r²SCAN gives a neutral Ni vacancy (site 3 of 4) in Mn2PtNi9 (Cmmm) (24-atom cell) a density of states within about 0.4 eV of the Fermi level of 0.816 states/eV per atom, a spin polarisation near the Fermi level of -54.77 %, a net spin moment of the cell of 28.16 μB and a largest spin moment on one atom of 3.771 μB.